Sr2Pt3AuGa4 in P-4m2, no. 115 by DFT-r2SCAN -> theoretical band gap 0.0 eV
SrIrRhO6 in P-31m, no. 162 by PBEsol+DMFT -> theoretical band gap 0.0 eV